Calculated properties

Task: estimate the r²SCAN result for palladium incorporated on the platinum sublattice (4-fold site) in AlGa2Pt4Y (R-3m) (on 1 of 16 sublattice sites).
Answer: substitution energy 0.58 eV

Q: What does OFR2 give for gallium incorporated on the silicon sublattice (site 1 of 2) in TaSiC2 (Cm) (on 1 of 12 sublattice sites) (remark: doubtful: it includes the strain energy of another functional's geometry)?
A: The substitution energy is 0.45 eV.

Task: estimate the PBEsol result for Cl substituting for O in corundum-type V2O3 (R-3c) (1 in 24) (remark: doubtful).
Answer: substitution energy 4.46 eV

Q: What does PBEsol give for Sn substituting for Ga in V3GaC2 (P63/mmc) (1 in 8)?
A: The substitution energy is 0.70 eV.

Task: estimate the PBEsol result for manganese incorporated on the iridium sublattice in IrY2Si2 (C2/m) (on 1 of 6 sublattice sites).
Answer: substitution energy 1.43 eV

Q: What does PBEsol give for rhodium incorporated on the cobalt sublattice (11-fold site) in Zn2Co3Ge2 (R-3m) (on 1 of 12 sublattice sites)?
A: The substitution energy is -0.39 eV.

Q: What does vdW-DF-cx give for molybdenum incorporated on the titanium sublattice in Al2NiRu2Ti (P4mm) (on 1 of 4 sublattice sites) (remark: doubtful: it includes the strain energy of another functional's geometry)?
A: The substitution energy is 1.93 eV.

Task: estimate the BLYP result for lithium incorporated on the copper sublattice in ZnCuPt2 (P4/mmm) (on 1 of 8 sublattice sites) (remark: doubtful: it includes the strain energy of another functional's geometry).
Answer: substitution energy -1.28 eV